- [Te(OH)6] in aqueous solution, octahedral, singlet: ωB97M-V/SMD//B3LYP-D4 with no outer waters lowest Te–OH WBI 0.60, greatest Wiberg bond index from Te to a hydroxido ligand 0.62